Simulation summary

Formula; Symmetry; Case; Functional; Work of adhesion to Ag(001) by a learned potential, on a structure that it relaxed and DFT didn't [J/m²]; Wetting ratio with Ag(001) by a learned potential, on a structure that it relaxed and DFT didn't; Energy of the interface with Ag(001) by a learned potential, on a structure that it relaxed and DFT didn't [J/m²]
orthorhombic Ba4Cu2Sc2O9; Fmmm; partner: Ag(001); a learned potential, on a structure that it relaxed and DFT didn't; 0.95; 0.36; 1.43
cubic Y3InO6; Ia-3; partner: Ag(001); a learned potential, on a structure that it relaxed and DFT didn't; 0.81; 0.31; 1.63